compound & method & remark & Allen-Feldman thermal conductivity at 300 K [W/m·K] & thermal diffusivity D at T = 300 K [mm²/s] \\
\hline
amorphous B0.4C0.24N0.36:H (50 at.% H, ρ = 1.810 g/cm³) & r²SCAN+rVV10 & a learned potential made the glass; the glass is under strong stress; this method failed its lab check; its conductivities tend to be low & 1.00 & 0.459 \\
amorphous zinc tin gallium oxide (Zn0.48Sn0.35Ga0.17O1.435) & r²SCAN+rVV10 & a learned potential made the glass; this method failed its lab check; its conductivities tend to be low & 0.801 & 0.308 \\
amorphous hafnium zirconium barium oxide (Hf0.4Zr0.4Ba0.2O1.8) & r²SCAN+rVV10 & a learned potential made the glass; this method failed its lab check; its conductivities tend to be low & 0.711 & 0.313 \\
amorphous Te-Ge-Sb (17 at.% Ge and 11 at.% Sb, balance Te) & r²SCAN+rVV10 & a learned potential made the glass; this method failed its lab check; its conductivities tend to be low & 0.132 & 0.115 \\
amorphous B0.63N0.37:H (27 at.% H, ρ = 2.363 g/cm³) & r²SCAN+rVV10 & a learned potential made the glass; the glass is under strong stress; this method failed its lab check; its conductivities tend to be low & 1.45 & 0.621 \\
amorphous Ti88Sr12 oxide & r²SCAN+rVV10 & a learned potential made the glass; this method failed its lab check; its conductivities tend to be low & 1.11 & 0.429 \\
amorphous Zr48Ti21Ga16Al15 oxide & r²SCAN+rVV10 & a learned potential made the glass; this method failed its lab check; its conductivities tend to be low & 1.06 & 0.415 \\
amorphous Sb39Ge21Se40 & r²SCAN+rVV10 & a learned potential made the glass; this method failed its lab check; its conductivities tend to be low & 0.161 & 0.118 \\
amorphous Si-Se-Ge (36 at.% Se and 28 at.% Ge, balance Si) & r²SCAN+rVV10 & a learned potential made the glass; this method failed its lab check; its conductivities tend to be low & 0.236 & 0.159 \\
amorphous Sb32Te55Se13 & r²SCAN+rVV10 & a learned potential made the glass; this method failed its lab check; its conductivities tend to be low & 0.155 & 0.132 \\
amorphous indium silicon oxide (In0.7Si0.3O1.65) & r²SCAN+rVV10 & a learned potential made the glass; this method failed its lab check; its conductivities tend to be low & 0.638 & 0.279 \\
amorphous SiZrON (34 at.% Si, 3.4 at.% Zr, 38.2 at.% O and 24.4 at.% N) & r²SCAN+rVV10 & a learned potential made the glass; this method failed its lab check; its conductivities tend to be low & 0.981 & 0.520 \\